Computed values

## Mg2CdZnO4 (Pm), [100] axis strained by +1.6%, remaining dimensions unchanged
DFT (PBEsol) results
static k value: 8

## IrPTe (Pmn2_1)
hybrid DFT (HSE06) results
remark: doubtful: it includes the strain energy of another functional's geometry
enthalpy of formation: -0.7 eV per atom